Simulation summary

formula  space group  case  method  result
AgPt2 (10-10) surface  P-3m1, No. 164  11.9 Å film  HISS  work function 5.1 eV
InAl2As3  Cc  (010) surface, 12.3 Å film  PET-OMat-S (machine-learned potential)  surface energy 0.6 J/m2